formula & symmetry & system & theory & remark & surface energy γ [J/m2] \\
\hline
(211)-oriented Ti$_{3}$Cu$_{2}$O surface & P4$_{1}$32, #213 & - & r²SCAN & - & 2.04 \\
Sr4Hf3Si(BO3)8 & R-3 & (11-23) surface & r²SCAN & - & 1.01 \\
(010)-oriented TlGeTe$_{2}$ surface & Pbam, #55 & - & r2SCAN+rVV10 & - & 0.25 \\
(010)-oriented TlAuS surface & Pmma, #51 & - & r²SCAN & may be polar & 0.52 \\
ZnBe2Se3 & P3m1 & (01-13) surface & r²SCAN & - & 0.55 \\
(311)-oriented Al$_{4}$TeS$_{8}$ surface & F-43m, #216 & - & r²SCAN & - & 0.08 \\
NF3 & I-43m & (211) surface & r2SCAN+rVV10 & - & 0.05 \\
LiCuSe & F-43m & (110) surface & r²SCAN & - & 0.39 \\
Li2Zn2Mo2O9 & P-3c1 & (10-11) surface & r²SCAN & perhaps lowered by a distortion & 0.61 \\
(213)-oriented LaNi$_{2}$B$_{2}$C surface & I4/mmm, #139 & spin-unpolarized & r²SCAN & - & 1.61 \\
(001)-oriented VB$_{3}$ surface & C2/m, #12 & - & r²SCAN & - & 2.87 \\
La3RuN5 & P4/ncc & (101) surface & r2SCAN+rVV10 & - & 1.17 \\